Computed values

Calculations on nitrogen at the silicon position in zinc-blende SiGe (an ordered alloy, charge +1, atom: Ge with 1 N at 2.13 Å and 3 Si at 2.45 Å, 2.1 Å from the defect) with r²SCAN ΔSCF (remark: such values missed their lab check; one k-point can split like atoms by about 0.3 eV; less sure, as charge may have moved towards the hole) yield a Ge 2p core-level shift (CLS) referenced to the ideal bulk crystal of 0.92 eV and a final-state term of the Ge 2p CLS (referenced to the defect-free bulk) of 0.05 eV.
With r²SCAN+rVV10, we obtain for a slab model of the orthorhombic Pbcn HfO₂ (101) surface (free-standing, 7 cation layers) (4.9 x 5.7 x 5.2 Å reference cell for hkl, uncovered surfaces) (remark: not checked against measurements) an average bond length d_avg of O coordinated to 2 metal atoms at the surface with lower E_vac of 2.00 Å, an avg. O Bader charge (bound to 2 cations, lower-E_vac face) of -1.26 e, an average bond length d_avg of O coordinated to 3 metal atoms at the surface with lower E_vac of 2.13 Å and an avg. O Bader charge (bound to 3 cations, lower-E_vac face) of -1.34 e.
With rev-vdW-DF2, we obtain for the SiH₃ adsorbate on the silicon-terminated (111) face of C54-structured TiSi₂ already covered by 17.6 additional silicon atoms per square nanometer (surface cell area 1.36 nm²) (remark: the surface itself rearranges; the layer rearranges into a lower form than its reference; the layer has a lower arrangement that the search missed; the search may have missed a lower arrangement of the layer) a Bader charge on the adsorbate (net) of 0.06 e, a Δφ on adsorption of 0.04 eV and a wavenumber of the stiffest harmonic adsorbate mode of 2147 cm^-1.
With r²SCAN+rVV10, we obtain for GaMe3 adsorbed on bare TiN(111), ending in Ti (coverage 1.08 per nm², intact) (remark: the slab's magnetism is unchecked; the slab's magnetism is probably much exaggerated; at best metastable, as a reacted form is lower in r2SCAN+rVV10) a deformation energy of the surface of 0.08 eV, an adsorbate preparation energy of 0.67 eV, an interaction energy of the deformed adsorbate and surface of -3.04 eV and a nonlocal dispersion component of E_ads of -0.51 eV.
Calculations on an isolated pair of neutral Co and Cs atoms (lowest electronic state found, relative to the separate atoms) with scalar-relativistic LDA (remark: not checked against measurements) yield a two-body interaction energy at 2.2 Å separation of -1.555 eV and a two-body interaction energy at 2.4 Å separation of -1.680 eV.
Calculations on a Zn atom (bonded to 3 O; to 4 O without the defect; 2.53 Å from the defect) at an O vacancy holding one H (charge -1; as H on metal; the missing O was bonded to 1 In and 2 Zn; nearest metals In at 1.7 Å, Zn at 1.8 Å, Zn at 1.9 Å, Zn at 2.5 Å and Zn at 3.2 Å) in amorphous InGaZnO4 of low density (5.24 g/cm³) with HSE06 on r²SCAN geometries (remark: such values missed their lab check; a learned potential made the glass; metals trap two of the electrons, and in HSE06 such forms are almost never as stable as charge +1) yield a ⁶⁷Zn NQCC (C_Q) of 51.0 MHz.
Calculations on the gas-phase dissociative electron attachment e⁻ + SiH2F(NsBu2) → SiH2F⁻ + NsBu2 with B2GP-PLYP-D3(BJ)//ωB97X-D3(BJ) (remark: not checked against measurements) yield a thermodynamic threshold energy at 0 K of 2.81 eV.
With HSE06 on r²SCAN geometries, we obtain for an O atom (bonded to 2 In and 1 Ga; 2.77 Å from the defect) at interstitial H (charge -1; as H on metal; nearest metals Zn at 1.8 Å, In at 1.9 Å, Ga at 2.9 Å, Zn at 3.1 Å and In at 3.1 Å) in amorphous In-Ga-Zn oxide (In:Ga:Zn = 3:2:1) (remark: such values missed their lab check; a learned potential made the glass; usually not the lowest form at this charge) a ¹⁷O quadrupolar coupling constant C_Q of 5.25 MHz.
With r²SCAN-D4//ωB97X-D3(BJ), we obtain for the pre-reactive complex for CH₃C(O)OH + cyclo-(OSiH₂OSiH₂OSiH₂OSiH₂) → CH₃C(O)OSiH₂OSiH₂OSiH₂OSiH₂OH (gas phase) (singlet; second reactant: a molecular model of a siloxane ring of four Si; surface modeled: silica) (remark: not checked against measurements) a H(298 K) − ΣH(free reactants, 298 K) of -35.5 kJ/mol.
Calculations on an N atom (in C4H13N2Si; bonded to 2 C and Si; one of 2 alike) of reacted SiH(NMe2)3 (split into C4H13N2Si (on O) and C2H6N (on Si)) on dried amorphous SiO₂ substrate with exposed, strained silicon sites and 1.4 × 10¹⁴ free OH groups per cm² (coverage = 0.69/nm2) with r²SCAN+rVV10 (remark: one small patch, and a learned potential made the glass; the surface is metastable, as it has a lower form; other products may be lower) yield a d(N–C) of 1.45 Å, a d(N–Si) of 1.71 Å and a height h above the top non-H atom of the adsorbate-free slab of 1.9 Å.
Calculations on silicon dangling bond with two N neighbors and one O neighbor, near the interface between Si(001) and Si₂N₂O (3.4 Å into the amorphous Si2N2O from interface 2, total charge 0, reaction: Si-F + H2O → Si-OH + HF) with HISS (remark: one path at one site in one model; not checked against measurements) yield a reactant-state energy measured from the neutral passivated site and a gas-phase H₂O molecule at infinite separation of 0.47 eV and an energy of the transition state with respect to a lone neutral passivated site and a free H₂O molecule of 2.10 eV.
Calculations on an O atom (bonded to 4 In; 3.89 Å from the defect) at an O vacancy (charge +2; the missing O was bonded to 3 In; nearest metals In at 2.3 Å, In at 2.4 Å, In at 2.5 Å, In at 2.8 Å and Ga at 3.7 Å) in amorphous In-Ga oxide (In:Ga = 3:1) with r2SCAN (remark: not checked against measurements; a learned potential made the glass; without the cell's charged background, about 0.2 eV higher per unit of positive charge; with the core hole its sign may differ) yield a ΔE_B(O 1s, initial state) with respect to the pristine-film O average of -0.12 eV and an initial-state chemical shift of the O 1s XPS binding energy from the same atom's defect-free value of 0.14 eV.
Calculations on C11b MoSi₂ (103)[010] symmetric tilt grain boundary containing interstitial N (areal solute density 1/0.99 nm⁻²) with r2SCAN (remark: not checked against measurements) yield a Rice-Wang change in cleavage work per impurity atom (negative when embrittling), impurity at its minimum-energy site on either cleaved surface of -2.75 eV, a ΔW_sep (solute at its lowest-energy fracture-surface site) of -0.44 J m⁻² and a surface binding energy of the solute with respect to an interstitial site in bulk MoSi₂, most stable site on either fracture surface, negative for binding of -4.13 eV.
Calculations on NH3 adsorbed on a full inhibitor layer of butanethiol (bound by BuSH → C4H9S* + ½ H2; 5.7 per nm²) on bare Ru(0001) (1.57 nm² cell, gas at 10 Pa) with transition-state theory on r²SCAN+rVV10 (remark: this method missed its lab check on layers' densities and losses; includes a rearrangement of the surface) yield a common logarithm of the fraction of sites occupied by the intact molecule at equilibrium at 250 °C, disregarding reactions of -12.0.
Calculations on an H atom (neighbours Ga at 1.63 Å (which has 3 O), Ga at 1.84 Å (3 O); nearest O at 2.65 and 2.76 Å) at an O vacancy holding one H (charge 0; as H on metal; the missing O was bonded to 3 Ga; nearest metals Ga at 1.6 Å, Ga at 1.9 Å, Ga at 2.1 Å, Ga at 3.6 Å and Ga at 3.6 Å) in gallium zinc oxide (amorphous, 2 Ga per 1 Zn) with r2SCAN (remark: a learned potential made the glass; this form is never the stable one in HSE06) yield a s-projected atomic spin population (PAW sphere) of 0.031 electrons.
Calculations on the gas-phase dissociative electron attachment e⁻ + ZnCl(hfac) → Zn(hfac) + Cl⁻ (hfac: hexafluoroacetylacetonato) with ωB97M-V//ωB97X-D3(BJ) (remark: not checked against measurements) yield a thermodynamic threshold energy at 0 K of 0.88 eV.
With RPBE + a wind-force scattering model, we obtain for the exchange of a solute Nb atom with a neighboring Ta vacancy in tantalum metal (No. 229) (hop length 2.86 Å, hop vector (0.5, 0.5, 0.5) in units of the lattice vectors a, b, c) (remark: the same calculation in r2SCAN missed its lab check; its sign is often wrong in transition metals) a wind effective charge–resistivity product K for current along the hop direction (negative if the atom is pushed with the electrons) of 124 uOhm cm.
Calculations on the reaction Ga(CH3)2* + F* + CH4(g) → Ga(CH3)3* + HF(g) at a top Ga atom (originally bonded to 6 F) on GaF₃(01-12) (6-fold coordinated site) (2.01 nm² surface cell) with r²SCAN+rVV10 (remark: not checked against measurements; a state may be metastable) yield an energy change on ligand uptake of 1.76 eV.
With HSE06 on r²SCAN geometries, we obtain for a Ga atom (bonded to 4 O at 1.80 to 1.87 Å) in amorphous mixed oxide of indium, gallium and zinc in the atomic proportions 1:1:4 (quenched structure 3, no defects) (remark: such values missed their lab check; a learned potential made the glass) a nuclear quadrupole coupling constant C_Q of ⁷¹Ga of -18.1 MHz.
Calculations on a Ga atom (with a share of the trapped electrons; neighbours O at 1.86, 1.90 and 1.94 Å; nearest metal In at 2.76 Å; 3.07 Å from the defect) at interstitial H (charge -1; as a hydroxyl; nearest metals Zn at 2.7 Å, Ga at 2.7 Å, Zn at 2.7 Å, In at 2.8 Å and In at 3.0 Å) in amorphous mixed oxide of indium, gallium and zinc in the atomic proportions 4:2:3 with HSE06 on r²SCAN geometries (remark: such values missed their lab check; a learned potential made the glass; metals trap two of the electrons, and in HSE06 such forms are almost never as stable as charge +1; includes a lasting rearrangement of the glass) yield a nuclear quadrupole coupling constant C_Q of ⁷¹Ga of 17.7 MHz and an asymmetry parameter of the nuclear quadrupole interaction of 0.66.
Calculations on a Zr atom (bonded to 7 O at 2.03 to 2.80 Å; 4.9 Å into the amorphous Hf0.5Zr0.5O2 from the interface) in a stack of all-amorphous Hf₀.₅Zr₀.₅O₂-on-SiO₂ stack with r²SCAN ΔSCF on HSE06 geometries (remark: atoms' shifts narrowly missed their lab check; one small model of the interface) yield a ΔBE(Zr 3d) vs. the amorphous Hf₀.₅Zr₀.₅O₂ interior mean of -0.24 eV.
With r²SCAN + transition-state theory with r²SCAN vibrations, we obtain for NiAl₃ (No. 62) (0.2 at.% Ni-rich) (remark: this method missed its lab check on diffusion in compounds; leaves out a mechanism that could be faster; a lower path may exist) a diffusion activation energy Q of Al along [100] for net transport, not tracer diffusion, at 300 °C of 1.85 eV, a log10 of the mass-transport (non-tracer) diffusion coefficient of Al along the a axis in cm²/s at 100 °C of -27.0, a log10 of the mass-transport (non-tracer) diffusion coefficient of Al along the a axis in cm²/s at 300 °C of -18.3, a log10 of the mass-transport (non-tracer) diffusion coefficient of Al along the a axis in cm²/s at 400 °C of -15.8, a pre-exponential term D_0 of Al diffusion along [100] (net transport, not tracer) of 0.01 cm²/s and a ΔV* for Al diffusion ∥ a (net transport, not tracer) of 0.99 atomic volumes.
With transition-state theory on HSE06-D3(BJ)//r²SCAN+rVV10, we obtain for the reaction Si-H* + MoCl5 → Si-MoCl4* + HCl at a full inhibitor layer of butylphosphonic acid (bound by BuPO3H2 + H* → PC4H10O3* + H2; 5.1 per nm²), less one molecule per cell, on Si(100)-(2×1):H with one H per dimer atom (A = 1.18 nm², P = 10 Pa) (remark: not checked against measurements; a higher saddle may lie on the way; an unconfirmed saddle; its electronic state is in doubt; the separated products may be too high; with estimated vibrations) a log₁₀ of the net reaction rate per surface site (s⁻¹) at 250 °C, side reactions ignored of -19.2, a log₁₀ of the net reaction rate per surface site (s⁻¹) at 400 °C, side reactions ignored of -14.9 and a log₁₀ of the net reaction rate per surface site (s⁻¹) at 550 °C, side reactions ignored of -12.1.
With LAK on r²SCAN geometries, we obtain for a Ga atom (bonded to 4 O; 2.54 Å from the defect) at interstitial H (charge +1; as a hydroxyl; nearest metals Zn at 2.2 Å, Ga at 2.5 Å, In at 2.7 Å, In at 2.7 Å and In at 2.7 Å) in amorphous mixed oxide of indium, gallium and zinc in the atomic proportions 5:1:3 (remark: such values missed their lab check; a learned potential made the glass; the structure isn't a minimum in HSE06) a nuclear quadrupole coupling constant C_Q of ⁷¹Ga of 23.0 MHz.